Computed values

Q: What does PBEsol give for CoNiSi2 (space group P2_1/m, No. 11)?
A: The magnetic moment per atom is 0.00 Bohr magnetons per atom.

Q: What does an optimally tuned hybrid (PBE-based) give for Lu2HfS5 (space group P-1, No. 2)?
A: The optimally tuned short-range exact-exchange fraction is 32.0 % and the WF spread Ω for the orbital used to tune the hybrid is 2.28 Å².

Q: What does r²SCAN give for AcSn3(100) surface (space group I4/mmm, No. 139)?
A: The specific surface energy is 0.48 J/m2.

Q: What does r²SCAN give for TaSn2(001) surface (space group Fddd, No. 70)?
A: The specific surface energy is 1.13 J/m2.

Q: What does r²SCAN give for LaRuInH2(0001) surface (space group P6_3/mmc, No. 194)?
A: The specific surface energy is 0.98 J/m2.

Task: estimate the r²SCAN result for Pa3Si (space group I4/mmm, No. 139).
Answer: magnetic moment per atom 0.00 Bohr magnetons per atom

When HgF2 (Fm-3m) is measured, the cohesive energy is 2.25 eV per atom (heats of formation).
Q: What does r2SCAN+rVV10 give for HgF2 (space group P6_3mc, No. 186)?
A: The crystal density is 9.52 g cm⁻³, the energy relative to the most stable decomposition products is 37 meV atom⁻¹ and the cohesive energy per atom is 2.46 eV/atom.

Q: What does r²SCAN give for Lu3AlS6 (space group Ia-3, No. 206)?
A: The crystal density is 5.54 g cm⁻³ and the cohesive energy per atom is 5.41 eV/atom.

Q: What does r2SCAN+U+rVV10 give for Ni6V2W2O17 (space group R32, No. 155)?
A: The enthalpy of formation is -1.70 eV/atom.

Q: What does r²SCAN give for InRe3N6 (space group P-62m, No. 189)?
A: The enthalpy of formation is -0.13 eV/atom.

As measured, CuNb2O6 (phase not stated) has a density of 5.6 g/cm³.
Q: What does r²SCAN give for CuNb2O6 (space group Immm, No. 71)?
A: The crystal density is 5.39 g cm⁻³, the energy relative to the most stable decomposition products is 37 meV atom⁻¹ and the cohesive energy per atom is 6.14 eV/atom.

Task: estimate the r²SCAN result for Fe3Sb (space group Pm-3n, No. 223).
Answer: enthalpy of formation 0.11 eV/atom

Q: What does r²SCAN give for Rb2NaGdH6 (space group Fm-3m, No. 225)?
A: The average volume per atom is 18.8 Å3/atom.

Q: What does r²SCAN give for KAgY2F8 (space group P2_1/m, No. 11)?
A: The average volume per atom is 13.4 Å3/atom.

Task: estimate the r2SCAN, against HSE06's band edges result for an aluminum-for-titanium substitution in SrPb2NdGaTi3O12 (space group P1, No. 1) (remark: 4f levels left out).
Answer: deepest defect energy level (above the VBM or below the CBM, whichever is closer) 0.55 eV and E_A − E_V of the dopant 0.55 eV

Q: What does r2SCAN+rVV10 give for Ba2Ge3Si (space group Pnma)?
A: The K_0 is 35 GPa.

Task: estimate the r²SCAN result for the (01-12) surface of Ta9C2N7 (space group R-3m).
Answer: electron work function 4.60 eV

Task: estimate the r²SCAN result for Nb3Ga2 (space group P4/mbm).
Answer: crystal density 8.30 g cm⁻³, energy relative to the most stable decomposition products -34 meV atom⁻¹, cohesive energy per atom 5.44 eV/atom and total DOS at the Fermi energy 0.37 per eV per atom

Task: estimate the r²SCAN result for Cu3Sc2AlO6 (space group C2/m, No. 12).
Answer: crystal density 4.76 g cm⁻³, energy relative to the most stable decomposition products 40 meV atom⁻¹ and cohesive energy per atom 5.82 eV/atom

Q: What does r²SCAN give for γ′-Fe3PdN?
A: The magnetic moment per atom is 1.76 Bohr magnetons per atom.

Task: estimate the vdW-DF3-opt2 result for Sn3Ta2S4(0001) surface (space group R-3m, No. 166).
Answer: electron work function 3.51 eV

Task: estimate the HSE06 result for K2GeSiS4 (space group Pmn2_1, No. 31).
Answer: average volume per atom 29.6 Å3/atom

Task: estimate the r²SCAN result for BaFe6Co6B6 (space group R-3m, No. 166).
Answer: largest atomic magnetic moment 2.63 Bohr magnetons, magnetisation μ_0M 1.09 T, abs((N_↑ − N_↓)/(N_↑ + N_↓)) at E_F 30 % and energy gain of the FM state over the most stable alternative spin configuration 27 meV per magnetic atom

Task: estimate the PBEsol result for Hf2MnIr (space group Fm-3m, No. 225) (compare: mixture).
Answer: V_0 (PBEsol) 16.10 Å3/atom and PBEsol formation energy -0.596 eV/atom